DFT results

r2SCAN gives tetragonal thorium palladium silicide ThPd₂Si₂ in I4/mmm, No. 139 (+0.8% biaxial strain in the (001) plane) a lowest optical phonon frequency at Γ (imaginary shown as negative) of 89.23 1/cm. PBE predicts that monoclinic manganese aluminum phosphide Mn₂AlP in P2₁, No. 4 has a near-Fermi-level density of states (DOS, window half-width ≈ 0.2 eV) of 0.557 states/eV per atom, a degree of spin polarisation around EF of -35.32 % and a largest single-site spin moment (m_max) of 1.239 Bohr magnetons. B3LYP predicts that trigonal yttrium scandium gallium nitride Y₂Sc₃GaN₆ in P3m1, No. 156 has a theoretical direct band gap of 2.586 eV. PBEsol gives monoclinic chromium platinum cobalt oxide CrPt₂CoO₄ in C2/m, No. 12 (-0.75% biaxial strain in the (001) plane) (remark: doubtful) a net magnetization of 0.37 μB/atom. PET-MAD-S 1.6 (machine-learned potential) predicts that tetragonal gallium aluminum tungsten oxide GaAlWO₆ in P-42₁m, No. 113 has an average volume per atom of 10.0 Å³ per atom. PBEsol predicts that WMoSi4 in P2 (+3% biaxial strain in the (001) plane) (remark: doubtful) has a strain energy per atom of 29.14 meV/atom. PBE gives monoclinic scandium aluminum nitride Sc₄AlN₅ in C2/m, No. 12 (+1.5% biaxial strain in the (010) plane) (remark: doubtful: the gap is so narrow that the bands may be inverted) a me* of 0.27 m₀. MACE-MPA-0+D3(BJ) (machine-learned potential) predicts that tetragonal Ga₄Al₂P₃Sb₃ in P-4m2, No. 115 (P-4m2 order with 22% unlike pairs) has an average volume per atom of 24.1 Å³ per atom. r2SCAN gives ZrVN2 in Pmmn (on the lattice of ZrTiN2) a near-Fermi-level density of states (DOS, window half-width ≈ 0.2 eV) of 0.535 states/eV per atom. optB88-vdW gives monoclinic tantalum niobium carbide Ta₃Nb₂C₅ in Cm, No. 8 (+0.5% uniaxial strain along [001]) a theoretical VBM–CBM gap of 0.00 eV. r2SCAN gives orthorhombic sodium copper bromide NaCu₂Br₃ in Cmcm, No. 63 an average volume per atom of 26.0 Å³ per atom. PBE+D3(BJ) gives trigonal hafnium zirconium sulfide HfZrS₄ in P-3m1, No. 164 (-4.5% uniaxial strain along [1-100]) a me* of 0.44 m₀.